DFT results

Formula  Symmetry  Method  Result
C13H13Br3O3  #2  r2SCAN+rVV10  hole eff. mass (9° from [110]) 2.8 m_0; hole eff. mass (4° from [101]) 6.4 m_0; hole eff. mass (17° from [1−1−1]) 36 m_0
Ga2GeV12S24  #44  DFT-r2SCAN  a-axis hole mass m_h,a 2.4 m_0; hole mass parallel to the c-axis 6.3 m_0; hole effective mass along the b axis 8.2 m_0
Ba2SrO3  #70  DFT-r2SCAN  hole effective mass along the b axis 0.38 m_0; hole mass parallel to the c-axis 37 m_0; a-axis hole mass m_h,a 44 m_0
RbPd2O3  R-3m  DFT-r2SCAN  ab-plane hole mass 1.6 m_0
SrTe3  #113  r2SCAN+rVV10  ab-plane hole mass 0.60 m_0; hole mass parallel to the c-axis 0.93 m_0
monoclinic BaMo2TeO9  -  DFT-r2SCAN  hole effective mass along the b axis 4.0 m_0; a-axis hole mass m_h,a 6.3 m_0; hole mass parallel to the c-axis 44 m_0
K2PaV2O7  #12  r2SCAN+U  hole effective mass along the b axis 1.2 m_0; hole band mass in a direction inclined at 5° to [001] 2.9 m_0; effective mass of holes at 5° to the bc-plane normal 6.8 m_0
SrBiPaO2  #107  DFT-r2SCAN  ab-plane hole mass 0.29 m_0; hole mass parallel to the c-axis 8.6 m_0
Mg2NiO4  #74  r2SCAN+U  hole effective mass along the b axis 1.1 m_0; hole mass parallel to the c-axis 3.5 m_0
Pb2In(PO4)(P2O7)  #14  DFT-r2SCAN  hole effective mass m_h* at 19° from [100] 8.9 m_0; hole effective mass along the b axis 11 m_0; valence-band hole effective mass at an angle of 19° to the reciprocal axis c* 26 m_0
Ba2CrO3Cl  #129  r2SCAN+U  ab-plane hole mass 2.8 m_0
NaAg2Bi3S6  #12  DFT-r2SCAN  hole effective mass along the b axis 0.41 m_0; out-of-plane hole effective mass (⊥ ab) 0.47 m_0; a-axis hole mass m_h,a 1.0 m_0